First-principles data

crystal, case, functional, remark, mean ICOHP of the intact back bonds to Mo before the modification (surface Mo bonded to 1 Cl of the added atoms) [eV], mean ICOHP of the intact back bonds to Mo after the modification (surface Mo bonded to 1 Cl of the added atoms) [eV]
"Cl-covered Mo(110) at a coverage of 7.2 Cl atoms/nm², starting from the clean surface", A = 0.84 nm² per surface cell, r²SCAN+rVV10, from a provisional projection, -2.27, -2.21